We ran transition-state theory on optB88-vdW//r2SCAN+rVV10 on the reaction O-H* + Ru(EtCp)2 → O-Ru(EtCp)* + EtCpH (Ru(EtCp)2 = bis(ethylcyclopentadienyl)ruthenium) at a full inhibitor layer of aniline (bound by aniline + OH* → C6H6N* + H2O; 3.6 per nm²) on model of the native oxide film on cobalt, wurtzite CoO(0001) with bridging OH at a surface density of 5.7 nm⁻² (surface cell area 1.40 nm², p = 10 Pa) (remark: not checked against measurements; a higher saddle may lie on the way; an unconfirmed saddle; other bonds change too; this method nearly closes the oxide's gap; with estimated vibrations) and found that its log10 of the rate constant from the adsorbed state in s⁻¹ at 250 °C is -14.1.
We ran harmonic transition-state theory on r2SCAN+rVV10//rev-vdW-DF2 on the surface reaction NH3(ads) + F(ads) → NH2(ads) + HF(ads) on Mo/N-terminated β-Mo2N(001) (remark: the same calculation in rev-vdW-DF2 missed its lab check on barriers; the program warned about an electronic state; a lower minimum lies just before the saddle) and found that its log10 k_fwd (s⁻¹ per site, unit coverages) at 200 °C is -1.1, its log10 k_fwd (s⁻¹ per site, unit coverages) at 300 °C is 1.2 and its log10 k_fwd (s⁻¹ per site, unit coverages) at 400 °C is 2.8.
When titanium at the boron position (Ti_B) in BN in F-43m, #216 is calculated with DFT-r2SCAN (remark: the spin is unsure), the unpaired electron number in the q = +1 state is 0.0, the unpaired electron number in the q = 0 state is 1, the unpaired electron number in the q = -1 state is 2, the Ti local moment for q = 0 (PAW sphere) is 0.86 μB and the Ti local moment for q = -1 (PAW sphere) is 1.54 μB.
We ran HSE06-D3(BJ)//r2SCAN+rVV10 on the etch step (*O)2Si(OH)2 + H2O(g) + H2O(g) → (*O)Si(OH)3 + *OH + H2O(g) (H2O breaking the Si-O back bond, with a second H2O as the proton's relay; once the site has reacted with 1 H2O) on a-SiO2 surface with OH coverage of 4.1 nm⁻² (four-coordinate Si site, Si-O = 1.62/1.63/1.63/1.64 Å in the initial state, 1.63 Å bond dissociates, 1.45 nm² periodic cell) (remark: one patch of a glass that a learned potential made; one site of one small amorphous model; the surface is metastable, as it has a lower form) and found that its vacuum-aligned lowest unoccupied level of the product slab, free of gaseous products is -1.56 eV.
We ran DFT (LDA) on rutile TiO2 with 2 Sc for Ti and 1 O vacancy in 8 formula units (lowest arrangement found, (110) film at 0% biaxial strain, space group Imm2, the ideal rutile cell's axes a ≤ b, single domain at 0 K and fixed strain) (remark: the same calculation in r2SCAN+rVV10 missed its lab check; for one orientation of the dopants; r2SCAN+rVV10 missed a lab check of how strain shifts anatase's soft mode; undoped rutile TiO2 comes out much too soft) and found that its out-of-plane polarization change ΔP⊥ under a field of 1 MV/cm applied in the softer sense is 1.82 μC cm⁻² and its stored energy density at an out-of-plane field of 1 MV/cm in the softer direction is 0.92 J/cm³.
We ran r2SCAN ΔSCF on an O atom (of a hydroxyl; neighbours Zn at 2.05 Å (which has 5 O), In at 2.22 Å (6 O), In at 2.25 Å (6 O); H at 0.967 Å; 0.97 Å from the defect) at interstitial H (charge +1; as a hydroxyl; nearest metals Zn at 2.6 Å, In at 2.7 Å, In at 2.8 Å, Ga at 3.2 Å and Ga at 3.2 Å) in underdense amorphous InGaZnO4 of density 5.53 g/cm³ (remark: a learned potential made the glass; includes a lasting rearrangement of the glass; without the cell's charged background, about 0.2 eV higher per unit of positive charge) and found that its O 1s core-level binding energy shift relative to the O average in the defect-free film is 1.38 eV.
When CH3C(C)CO on Ru(0001) is calculated with rev-vdW-DF2, the net charge of the adsorbed species by Bader analysis is -1.02 e, the ΔΦ upon adsorption (1 adsorbate per 1.02 nm²) is -0.23 eV and the top harmonic vibrational frequency of the adsorbed species is 3028 cm^-1.
We ran harmonic transition-state theory on RPBE//rev-vdW-DF2 on decomposition of surface-bound Ir(cyclo-CH2CHCHCHCHCH) to adsorbed Ir and adsorbed cyclo-CH2CHCHCHCHCH on iridium (111) and found that its log10(k1/s⁻¹), forward step, T = 200 °C is -4.7, its log10(k1/s⁻¹), forward step, T = 300 °C is -2.0, its log10(k1/s⁻¹), forward step, T = 400 °C is -0.1 and its log10 of the reverse reaction rate per site in s⁻¹ at unit coverages and 300 °C is 7.1.
When site-exchange disorder in Al3V in I4/mmm, #139 (tetragonal D0_22, chemical long-range order 0.75 (ordered: 1, random: 0), frozen lattice, mean over directions) is calculated with PBEsol + Kubo-Greenwood (remark: not checked against measurements; unreliable and perhaps mostly an artifact, as the method gives even the perfect crystal a sizable resistivity; the host has few or slow carriers, so it may be off severalfold; run without spin, though such a defect may be magnetic), the residual resistivity ρ0 is 250 μΩ·cm.
When a pair of neutral K and Hg atoms in vacuum (lowest state found, E(AB) − E(A) − E(B)) is calculated with scalar-relativistic MP2 (remark: not checked against measurements; less sure, as one determinant describes the pair poorly), the interaction potential at an internuclear distance of 0.5 Å is 2104.1 eV.
When monoclinic (P21/c) Hf0.5Zr0.5O2 with Ce on 12.5% of the cation sites (clamped to the polar phase's (001) plane at +2% biaxial strain, in its own lowest orientation, one quasi-random Hf14Zr14Ce4O64 cell) is calculated with r2SCAN+rVV10, the mean Born dynamical charge of Ce is 5.47 e, the mean Born dynamical charge of Hf is 5.24 e, the mean Born dynamical charge of Zr is 5.31 e and the mean Born dynamical charge of O is -2.65 e.
When interstitial K in anatase TiO2 in I41/amd (with the pure elements as reservoirs) is calculated with rev-vdW-DF2 with HSE06 band edges (remark: a lower state may be missing; not checked against measurements), the E_form (EF at midgap) is 1.12 eV and the thermodynamically stable charge state at EF = E_VBM + Eg/2 is 1 e.
When the gas-phase reaction W(OMe)6 + NH3 → W(NH2)(OMe)5 + MeOH is calculated with PBE0-D3(BJ) (remark: not checked against measurements), the ΔH_298K for the reaction is 44.6 kJ mol⁻¹ and the reaction entropy at 298 K and 1 bar is 15 J/(mol K).
When the elementary step SiI2CH2CHCH2* + * → CH2CHCH2* + SiI2* on Si-terminated NiSi2(111) is calculated with harmonic transition-state theory on rev-vdW-DF2 (remark: this method missed its lab check on barriers; a reactant or product has no intact minimum; further bonds break past the saddle), the log10(k1/s⁻¹), forward step, T = 200 °C is 4.1, the log10(k1/s⁻¹), forward step, T = 300 °C is 5.9 and the log10(k1/s⁻¹), forward step, T = 400 °C is 7.2.
When gaseous GaH2Et (name: ethyldihydridogallium) is calculated with ωB97M-V without VV10//ωB97X-D3(BJ), the dipole moment μ is 0.75 D.
When B migration at Pt(111) (toward the bulk) (B at 2.1 at./nm², from its strongest binding site on the surface to its strongest within 2.15 Å below it) is calculated with BEEF-vdW + harmonic transition-state theory on rescaled rev-vdW-DF2 geometries and vibrations (remark: not checked against measurements), the lg(k/s⁻¹) at 200 °C is 13.0, the lg(k/s⁻¹) at 300 °C is 13.1 and the lg(k/s⁻¹) at 400 °C is 13.1.
When As on O's site in α-SnO in P4/nmm (in the growth that favours it most, with chemical potentials relative to the elements of -0.2 eV for As and -2.93 eV for O) is calculated with r2SCAN+rVV10 with HSE06 band edges (remark: an unsure finite-size correction; not converged with the cell's size; not checked against measurements), the defect formation energy of the -1 charge state for EF at the valence band edge is 2.76 eV and the E_form (EF at midgap) is 2.62 eV.
When a rutile cell of 8 TiO2 formula units with substitution of 1 Sc for Ti and 1 F for O (energetically preferred among the configurations studied, free of stress, space group No. 44 (Imm2), a ≤ b (ideal rutile host axes)) is calculated with DFT-PBEsol (remark: the same calculation in r2SCAN+rVV10 missed its lab check; undoped rutile TiO2 comes out much too soft), the ω_soft (E ∥ a) is 96 cm^-1, the soft-mode frequency (E ∥ b) is 96 cm^-1, the wavenumber of the soft transverse optical phonon polarised along c is 127 cm^-1, the fraction of the a-axis ionic permittivity due to the soft mode is 0.14, the soft-mode dielectric strength normalised to the sum over all polar phonons (E ∥ b) is 0.14 and the relative contribution of the soft mode to the lattice dielectric constant along c is 0.23.
We ran DFT-r2SCAN on copper at the gallium position (Cu_Ga) in beta-Ga2O3 (Ga sublattice position coordinated by 6 O atoms, mean separation 2.00 Å, total spin magnetization 2 μB (charge state 0), 1 μB (charge state -1)) (remark: the host also self-traps holes; such values missed their lab check) and found that its luminescence band width at 0 K for capture of a hole by the defect with charge -1 is 0.48 eV.
We ran r2SCAN+rVV10 on isolated Cu atom on defective free-standing ML 1H-MoTe2 (one V_Te, upper Te sublayer) (TS for passing through the sheet) (remark: the highest hop lies on one face, not in the crossing) and found that its out-of-plane position relative to the sheet centre plane is -3.41 Å, its q_Bader(Cu) is 0.28 e, its Hirshfeld spin population of Cu, N↑ − N↓ is 0.01 μB, its net spin magnetization is 1 μB, its closest Cu–Te distance is 2.45 Å and its E_def of the sheet is 0.23 eV.
When an O vacancy (charge +1; the missing O was bonded to 1 Ga and 2 Zn; nearest metals Zn at 1.6 Å, Ga at 1.8 Å, Zn at 2.4 Å, Zn at 2.6 Å and Ga at 2.8 Å) in amorphous In-Ga-Zn oxide (In:Ga:Zn = 1:3:6) is calculated with LAK on r2SCAN geometries (remark: not checked against measurements; a learned potential made the glass; this form is never the stable one in HSE06), the overall ESR hyperfine broadening from In, Ga and H nuclei (standard deviation σ) is 70.7 mT, the root-mean-square width of the entire electron spin resonance spectrum arising from indium, gallium and hydrogen hyperfine interactions (neglecting the nucleus that broadens it most) is 3.8 mT and the effective fraction of the ~150-atom cell over which the spin is delocalised (participation ratio) is 0.046.
When gaseous GaMeBr⁻ (singlet, anion of: bromo(methyl)gallium) is calculated with ωB97X-D3(BJ), the zero-point energy EZP is 0.944 eV, the minimum harmonic frequency ω_min is 104 cm^-1 and the maximum harmonic vibrational wavenumber is 3092 cm^-1.
We ran rev-vdW-DF2 on gaseous C4H14N2Si2 (SMILES CN(C)N1[SiH2]CC[SiH2]1) (from the crystal with space group P21/c, 4 formula units per primitive cell) and found that its μ is 0.59 D, its lowest harmonic frequency ω_min is 45 cm^-1, its mean Si-N bond length is 1.750 Å and its mean Si-C bond length is 1.890 Å.
When the gas-phase reaction SnMe3(O2CH) → SnHMe3 + CO2 is calculated with CCSD(T)//PBE0-D3(BJ) (remark: not checked against measurements), the HTS − H_reactants at 298 K, single step is 171.1 kJ mol⁻¹.